According to HSEsol, Na2 Ta1 Te4 Tl1 (I-42m) has a calculated band-gap energy of 1.41 eV.